Within DFT-LDA, RbMnVCl$_6$(11-20) surface (P312, #149) (9.5 Å film) (remark: doubtful: it includes the strain energy of another functional's geometry) is found to have a surface energy of 0.37 J/m2.

Within r2SCAN+rVV10+SOC, CuGePS(11-20) surface (R3m, #160) (9.3 Å film) (remark: doubtful: it includes the strain energy of another functional's geometry) is found to have a surface energy of 0.86 J/m2.

Ir$_3$CoSi$_2$(110) surface (Pmc2$_1$, #26) (6.9 Å film) was studied in HSEsol (remark: doubtful: it includes the strain energy of another functional's geometry), where its surface energy equals 2.68 J/m2.

Within r²SCAN, InGa3S6 (P1) (remark: doubtful: the cell and its end members may not have kept one structure) is found to have an energy of mixing from Ga2S3 and In2S3 in the Cc structure of 4.974 meV/atom.